[optB88-vdW//rev-vdW-DF2] SiH3SiH2SiH2 adsorbed on Si-terminated MnP-type RhSi(011) (axes b < a < c) precovered with 4.4 CH2CHCH2 per nm², 1.58 nm² cell (remark: the same calculation in rev-vdW-DF2 missed its lab check on clean surfaces; a bond is so stretched that an adsorbate may be little more than its pieces; the layer rearranges into a higher form than its reference, and a lower one may exist): formation energy (against SiH4(g) and H2(g)) = -0.84 eV, change in adsorption energy from the clean surface (positive if weaker) = 0.69 eV
[optB88-vdW//rev-vdW-DF2] Ir(CH2CCH2) on N-precovered Ir(111) (5.8 N/nm²), surface cell area 1.03 nm² (remark: the same calculation in rev-vdW-DF2 missed its lab check on clean surfaces): formation energy (against Ir(s), CH4(g) and H2(g)) = 4.67 eV, change in adsorption energy from the clean surface (positive if weaker) = 0.98 eV
[rev-vdW-DF2] SiHCH3 adsorbed on Ni/Si-terminated NiSi(010) (axes b < a < c) (remark: this method missed its lab check; some starts fell apart, so it may be short-lived): formation energy (against CH4(g), SiH4(g) and H2(g)) = -1.02 eV
[optB88-vdW//rev-vdW-DF2] SiH2Cl adsorbed on Ni-precovered (15.6 nm⁻²) Si-terminated NiSi2(111), surface cell area 1.15 nm² (remark: the same calculation in rev-vdW-DF2 missed its lab check on clean surfaces): formation energy (against SiH4(g), HCl(g) and H2(g)) = -2.34 eV, change in adsorption energy from the clean surface (positive if weaker) = -0.76 eV
[HSE] oxygen interstitial defect in a-Ga-Zn-O, Ga/Zn = 2/1, mean over 4 sites with 2 Ga + 2 Zn around the defect's anion, Fermi level at the conduction band minimum, against ½O2 (remark: a learned potential made the glass; not checked against measurements, and a related check on crystals missed): formation energy (charge -2) = -2.28 eV
[rev-vdW-DF2] atomic O adsorbed on Mo(321) precovered with 3.0 (CH3)3CN per nm², 1.67 nm² cell (remark: this method missed its lab check on clean surfaces; the layer has a lower arrangement that the search missed; the search may have missed a lower arrangement of the layer): formation energy (against H2O(g) and H2(g)) = -1.80 eV
[RPBE//rev-vdW-DF2] CH2CH2OH adsorbed on (0001)-oriented ruthenium after prior adsorption of 1.9 C₅H₅ groups per nm², surface cell area 1.59 nm² (remark: the same calculation in rev-vdW-DF2 missed its lab check on clean surfaces): formation energy (against CH4(g), H2O(g) and H2(g)) = 2.83 eV
[RPBE//rev-vdW-DF2] CHNC(CH3)NCH* on Al/Ru-terminated RuAl(110) (remark: the same calculation in rev-vdW-DF2 missed its lab check; some starts fell apart, so it may be short-lived): formation energy (against CH4(g), NH3(g) and H2(g)) = 6.25 eV
[rev-vdW-DF2] HfCp2 adsorbed on Hf/N-terminated HfN(100) (remark: this method missed its lab check): formation energy (against Hf(s), CH4(g) and H2(g)) = 8.98 eV